## BeS₅Zn₄ [I-4m2]
DFT (r2SCAN) results
mean Bader basin volume V_Bader of Zn: 12.9 Å³
mean Bader basin volume V_Bader of Be: 2.2 Å³
mean Bader basin volume V_Bader of S: 26.2 Å³

## Li2SrNiH8 [P-3m1]
DFT (r2SCAN) results
electron DOS effective mass: 1.0 m₀
effective DOS Nc (T = 300 K): 2.5e+19 per cm³
energy of the next conduction band above the lowest one: 2.17 eV
effective mass (holes): 0.60 m₀
hole density-of-states effective mass: 0.60 m₀
NV (300 K): 1.2e+19 per cm³

## S₄₂Sr₁₇Ta₁₀ [P1]
r²SCAN+rVV10 results
minimum Ta–S interatomic distance: 2.23 Å
minimum Sr–S interatomic distance: 2.92 Å

## BaGa₂Mg₃ [C2/m]
DFT (r2SCAN) results
ρλ along the worst axis: 42.0 ×10⁻¹⁶ Ω m²

## AlRhO2 [R-3m]
DFT (r2SCAN) results
E_f: -2.2 eV per atom

## HfN₄Sc₃ [Cmmm]
DFT (r2SCAN) results
shear modulus of elasticity: 181 GPa
modulus of elasticity: 430 GPa
Poisson's ratio: 0.19
ρ: 6.73 g cm⁻³
bulk modulus −V(∂P/∂V): 230 GPa
universal anisotropy index A^U: 0.00

## YTi4Co5 [P4/mmm]
DFT (r2SCAN) results
site-projected magnetic moment of Y: -0.13 μB

## CoLaO₃ [C2/c]
r²SCAN+U shifted to the HSE06 gap results
optical absorption edge at 1 μm⁻¹ (direct transitions only): 4.06 eV
calculated E_onset − Eg: 0.42 eV
optical absorption edge at 10 μm⁻¹ (direct transitions only): 4.40 eV
direct optical absorption coefficient α at λ = 589 nm: 0.00 per μm
ideal PCE at 0.5 μm absorber thickness (direct transitions only): 0.0 %

## IrLa₈Rh₃ [Cm]
DFT (r2SCAN) results
ρλ along the worst axis: 31.3 ×10⁻¹⁶ Ω m²

## ordered CdTe₀.₅S₀.₅ [P-4m2]
r²SCAN+rVV10 results
mean Bader basin volume V_Bader of Cd: 22.4 Å³
mean Bader basin volume V_Bader of Te: 42.5 Å³
mean Bader basin volume V_Bader of S: 30.8 Å³

## O₅SiV₂ [Fddd]
hybrid DFT (HSE06) results
largest magnitude of the magnetisation integrated over one V-centred atomic sphere: 1.50 μB

## LaRb₂Se₄Y [P2/m]
hybrid DFT (HSE06) results
calculated direct band gap: 2.85 eV
calculated E_gap with SO coupling: 2.69 eV
calculated direct gap Eg,dir with spin-orbit coupling included: 2.71 eV

## NbSe₃Ta [P2₁/m]
DFT (r2SCAN) results
mean Bader basin volume V_Bader of Ta: 14.2 Å³
mean Bader basin volume V_Bader of Nb: 14.8 Å³
mean Bader basin volume V_Bader of Se: 24.6 Å³

## Ba₂GeSn₄Zn₃ [P-4m2]
DFT (r2SCAN) results
EFG Vzz (Ba): -1.33 ×10²¹ V/m²
asymmetry parameter of the electric field gradient at Ba: 0.72
absolute value of the nuclear quadrupole coupling constant of barium: 7.62 MHz
highest zero-field quadrupole resonance frequency of the Ba nuclei: 4.12 MHz
EFG Vzz (Ge): -9.54 ×10²¹ V/m²
asymmetry parameter of the electric field gradient at Ge: 0.00

## Bi₂InPd₅ [I4/mmm]
DFT (r2SCAN) results
stiffness coefficient c11: 159 GPa
stiffness coefficient c12: 66.6 GPa
stiffness coefficient c13: 100 GPa
stiffness coefficient c33: 102 GPa
stiffness coefficient c44: 33.4 GPa
stiffness coefficient c66: 6.2 GPa

## AsO₈S₂Tl [R-3]
r²SCAN shifted to the HSE06 gap results
n(0): 1.88
ε∞: 3.52
refractive index at a wavelength of 589 nm: 1.92
long-wavelength birefringence: 0.009
birefringence (λ = 589 nm): 0.008
Abbe's number: 30